First-principles data

The reaction RuCpEt(CO)2 → Ru(C5H5)Et(CO)* + CO (RuCpEt(CO)2 = dicarbonyl(cyclopentadienyl)(ethyl)ruthenium) on amorphous Si$_{3}$N$_{4}$, surface groups: 4.3 NH$_{2}$/nm² + 4.3 NH/nm² (surface cell area 1.16 nm², p = 10 Pa) was studied in transition-state theory on optB88-vdW//r²SCAN+rVV10 (remark: r2SCAN+rVV10 missed its lab check on sticking probabilities; an approximate top, which may be no true saddle; its edge-sharing tetrahedra may be unusually reactive; one patch of a glass that a learned potential made; the slab has a lower form; with estimated vibrations), where its log10 of the rate constant from the adsorbed state in s⁻¹ at 250 °C equals -6.7.
The reaction [CH3O3S]* + Ru(tmm)(CO)3 → [CH3O3S]Ru(tmm)(CO)2* + CO (Ru(tmm)(CO)3 = tricarbonyl(trimethylenemethane)ruthenium) at a full inhibitor layer of methanesulfonic acid (bound by MeSO3H + OH* → CH3SO3* + H2O; 0.7 per nm²) on methylated amorphous SiO$_{2}$ as a model for SiOCH, with 2.8 Si–CH$_{3}$ nm⁻² and 1.4 OH nm⁻² (surface cell area 1.45 nm², p = 10 Pa) was studied in transition-state theory on rev-vdW-DF2//r²SCAN+rVV10 (remark: not checked against measurements; an unconfirmed saddle; one patch of a glass that a learned potential made; the slab may have a lower form; with estimated vibrations), where its log10 of the rate constant from the adsorbed state in s⁻¹ at 250 °C equals -5.1.
The reaction [C2H3O2]* + AlMe3 → Me* + [C2H3O2]AlMe2* (AlMe3 = trimethylaluminium) at a full inhibitor layer of acetic acid (bound by AcOH + OH* → C2H3O2* + H2O; 5.4 per nm²) on amorphous Al2O3 with 7.2 OH per nm² (1.11 nm² cell, gas at 10 Pa) was studied in transition-state theory on HSE06-D3(BJ)//r²SCAN+rVV10 (remark: not checked against measurements; from a constrained structure, not a true saddle; one patch of a glass that a learned potential made; the reference layer relaxed to a lower form; the slab has a lower form; with estimated vibrations), where its log10 of the rate constant from the adsorbed state in s⁻¹ at 250 °C equals -6.9.
The reaction O-H* + Hf(NMe2)4 → O-Hf(NMe2)3* + HNMe2 (Hf(NMe2)4 = tetrakis(dimethylamido)hafnium) at a full inhibitor layer of hexanethiol (bound by HexSH + OH* → C6H13S* + H2O; 4.2 per nm²), less one molecule per cell, on OH-terminated amorphous HfO$_{2}$ (6.7 OH nm⁻²) (surface cell area 1.19 nm², p = 10 Pa) was studied in transition-state theory on rev-vdW-DF2//r²SCAN+rVV10 (remark: not checked against measurements; an unconfirmed saddle; one patch of a glass that a learned potential made; with estimated vibrations), where its log10 of the rate constant from the adsorbed state in s⁻¹ at 250 °C equals -2.5.
The reaction HfCl4 → HfCl3* + Cl* at a full inhibitor layer of benzaldehyde (bound by benzaldehyde → C7H5O* + ½ H2; 2.5 per nm²) on bare Ru(0001) (1.57 nm² cell, gas at 10 Pa) was studied in transition-state theory on optB88-vdW//r²SCAN+rVV10 (remark: not checked against measurements; the inhibitors move aside, over an unknown barrier; with estimated vibrations), where its log10 of the rate constant from the adsorbed state in s⁻¹ at 250 °C equals 0.6.
The reaction Hf(NMe2)4 → Hf(NMe2)3* + NMe2* (Hf(NMe2)4 = tetrakis(dimethylamido)hafnium) at a full inhibitor layer of 1-hexyne (bound by BuCCH → C6H9* + ½ H2; 5.4 per nm²), less one molecule per cell, on clean W(110) (surface cell area 1.48 nm², p = 10 Pa) was studied in transition-state theory on optB88-vdW//r²SCAN+rVV10 (remark: not checked against measurements; from a constrained structure, not a true saddle; with estimated vibrations), where its log10 of the rate constant from the adsorbed state in s⁻¹ at 250 °C equals -36.4.